Calculated properties

DD-PBE0 on HSE06 geometries run on β-Si3N4 (space group P63/m), interstitial C, charge -1, spin 1/2, about Cs symmetry, nucleus: Si with 3 N at 1.72 to 1.74 Å and 1 C at 1.85 Å, 2.52 Å from the atom with the most spin, mean of 2 alike finished: Voronoi spin population of the atom = 0.030 electrons
PBEsol on HSE06 geometries run on rutile (TiO2), hydrogen in an interstitial position paired with hydrogen in an interstitial position (H_i–H_i), charge 0, spin 1, about C1 symmetry, nucleus: Ti with 6 O at 1.99 to 2.04 Å, 5.46 Å from the atom with the most spin finished: Voronoi spin population of the atom = 0.373 electrons
r2SCAN on HSE06 geometries run on 4H-SiC (space group P6_3mc, #186), hydrogen in an interstitial position paired with oxygen in an interstitial position (H_i–O_i), 4H polytype, charge 0, spin 1/2, about C1 symmetry, nucleus: C with 4 Si at 1.83 to 1.87 Å, 1.83 Å from the atom with the most spin (remark: this charge is never the stable one) finished: Voronoi spin population of the atom = 0.026 electrons
r2SCAN on HSE06 geometries run on ordered Hf0.5Zr0.5O2 (space group Pc, #7), fluorine dopant on an oxygen site paired with hydrogen in an interstitial position (F_O–H_i), polar orthorhombic phase, Hf and Zr in alternate (001) planes, charge +1, spin 1/2, on the O site with 1 Hf and 2 Zr at a mean 2.11 Å, about C1 symmetry, nucleus: F with 2 Zr at 2.20 to 2.30 Å, 1 Hf at 2.25 Å and 1 O at 2.46 Å, part of the defect, 2.2 Å from the atom with the most spin (remark: this charge is never the stable one) finished: Voronoi spin population of the atom = 0.015 electrons